DFT results

Hf5TaFe4(110) surface (P4/mmm, #123), 4.4 Å film
functional: hybrid DFT (HSE06)
density of states within about 0.2 eV of the Fermi level: 0.670 states/eV per atom

KNaGdTaO5 (P4/nmm)
functional: DFT-PBEsol
formation energy: -2.8 eV per atom

Sc8GeAs5 (I-4, #82), substitutional Sb impurity at the As site (SbAs) (site 1 of 2), 1 in 10
functional: DFT (r2SCAN)
substitution energy: 1.1 eV

YScCu2Ga2 (P-3m1, #164), substitutional In impurity at the Ga site (InGa), 1 in 12
functional: DFT-PBEsol
density of states within about 0.4 eV of the Fermi level: 0.572 states/eV per atom

ZrTiPd (P4/nmm, #129), substitutional W impurity at the Zr site (WZr), 1 in 8
functional: DFT (r2SCAN)
lattice constant a: 3.080 Å
lattice constant c: 11.18 Å
mean distance from the doped site to its 13 nearest neighbours: 3.085 Å
change in volume per atom: -1.855 %

In3BiTe4 (Pmmn, #59), substitutional Mg impurity at the In site (MgIn) (site 2 of 2), 1 in 12
functional: DFT (LDA)
remark: doubtful: it includes the strain energy of another functional's geometry
substitution energy: -0.9 eV

K2GeCl6 (I4/m, #87), neutral K vacancy (VK), 36-atom cell
functional: hybrid DFT (HSE06)
theoretical widest gap near the Fermi level: 2.683 eV
net spin moment of the cell: 1 μB
largest spin moment on one atom: 0.055 μB

zinc-blende GaAs (F-43m, #216), substitutional Re impurity at the Ga site (ReGa), 1 in 16
functional: DFT (r2SCAN)
theoretical widest gap near the Fermi level: 0.734 eV
theoretical gap between filled and empty levels: 0.734 eV
experiment: undoped GaAs (sphalerite, F-43m): band gap 1.42 eV (298 K)

W7Ni6(10-11) surface (R-3m, #166), 12.2 Å film
functional: DFT (r2SCAN)
mean distance to the nearest neighbour: 2.467 Å
distance between the film's outermost nuclei: 11.58 Å
shortest distance between two atoms: 2.286 Å

TaPt2Se3Te3(010) surface (Cm, #8), 7.7 Å film
functional: DFT (r2SCAN)
electron affinity: 5.0 eV

Ir3Zn7(110) surface (C2/m, #12), 14.7 Å film
functional: DFT (r2SCAN)
density of states within about 0.2 eV of the Fermi level: 0.299 states/eV per atom

V4CuNi3 (Fmm2)
functional: DFT (r2SCAN)
remark: doubtful: the cells may be in different spin or electronic states, so their differences needn't come from the stated change
energy of mixing from VNi and VCu in the Pmma structure: 24.54 meV/atom